Computed values

hexagonal Fe7Ru in P-6m2, 8 GPa
functional: rev-vdW-DF2
remark: doubtful
density of electronic states g(E) within roughly 0.2 eV on either side of the Fermi level: 1.138 states/eV per atom

orthorhombic GeTaCSn in Pmm2, 20 GPa
functional: DFT (LDA)
density of electronic states g(E) within roughly 0.2 eV on either side of the Fermi level: 0.478 states/eV per atom

hexagonal Na2NI in P-6m2, keeping the Na2NBr lattice
functional: DFT (LDA)
density of electronic states g(E) within roughly 0.2 eV on either side of the Fermi level: 0.369 states/eV per atom

cubic VO
functional: SCAN
remark: not the ground state; doubtful
density of electronic states g(E) within roughly 0.2 eV on either side of the Fermi level: 1.182 states/eV per atom
Fermi velocity averaged over the Fermi surface: 4.139 10⁵ m/s

rock-salt GaP in Fm-3m, at 1.5 GPa
functional: r²SCAN+rVV10
density of electronic states g(E) within roughly 0.2 eV on either side of the Fermi level: 0.498 states/eV per atom
Fermi velocity averaged over the Fermi surface: 8.225 10⁵ m/s
ΔH relative to P63/mmc: -104.8 meV per atom

MnNbBr6 in P-31m
functional: rev-vdW-DF2
remark: doubtful
density of electronic states g(E) within roughly 0.2 eV on either side of the Fermi level: 0.304 states/eV per atom
spin polarization near the Fermi level: -90.30 %

L10 NiCu
functional: DFT-PBE
remark: doubtful
density of electronic states g(E) within roughly 0.2 eV on either side of the Fermi level: 1.199 states/eV per atom

gamma-Fe
functional: DFT (r2SCAN)
remark: not the ground state
density of electronic states g(E) within roughly 0.2 eV on either side of the Fermi level: 0.812 states/eV per atom
Fermi velocity averaged over the Fermi surface: 4.345 10⁵ m/s
spin polarization near the Fermi level: -68.36 %
largest on-site spin moment: 2.853 μB
measured: ordered moment = 0.7 μB (γ (fcc), for Fe, approximate, metastable γ-Fe at low temperature)

monoclinic NbSnSe2Te2 in P2/m, -4.5% biaxial (001) strain at constant perpendicular cell length
functional: DFT (r2SCAN)
density of electronic states g(E) within roughly 0.2 eV on either side of the Fermi level: 0.366 states/eV per atom

MnSiSb2 in P3m1, +3% biaxial strain in the (0001) plane
functional: DFT (LDA)
density of electronic states g(E) within roughly 0.2 eV on either side of the Fermi level: 0.576 states/eV per atom
Fermi velocity averaged over the Fermi surface: 3.666 10⁵ m/s
spin polarization near the Fermi level: -37.46 %
largest on-site spin moment: 3.223 μB
strain energy: 8.578 meV per atom
mean biaxial stress (tension positive): 1.735 GPa

cubic HfNb in Pm-3m
functional: PW91
density of electronic states g(E) within roughly 0.2 eV on either side of the Fermi level: 1.972 states/eV per atom
Fermi velocity averaged over the Fermi surface: 4.160 10⁵ m/s

tetragonal Fe3Co2Ni in P4/mmm
functional: DFT-PBEsol
density of electronic states g(E) within roughly 0.2 eV on either side of the Fermi level: 1.036 states/eV per atom
spin polarization near the Fermi level: -72.73 %
largest on-site spin moment: 2.721 μB